{"compound": "Ti4InAsN2", "space_group": "P-6m2, hexagonal", "method": "DFT (r2SCAN)", "computed bandgap [eV]": 0.00}
{"compound": "C14H10O6U", "space_group": "C2/m, monoclinic", "method": "hybrid DFT (HSE06)", "computed bandgap [eV]": 3.11}
{"compound": "C2H5ClZn", "space_group": "Pbca, orthorhombic", "method": "r2SCAN+rVV10", "computed bandgap [eV]": 3.98}
{"compound": "Cs2KSn2Br7", "space_group": "I4/mmm, tetragonal", "method": "hybrid DFT (HSE06)", "computed bandgap [eV]": 1.36}